| compound | space group | method | formation energy [eV per atom] |
|---|---|---|---|
| NaMnCd3P3 | R3m, No. 160 | r2SCAN+rVV10 | -0.3 |
| Hf5Pb | P-62m, No. 189 | r2SCAN | 0.0 |
| Cs3InH6 | C2/m, No. 12 | r2SCAN | -0.2 |
| Hg2TiI6 | R-3 | vdW-DF3-opt2 | -0.5 |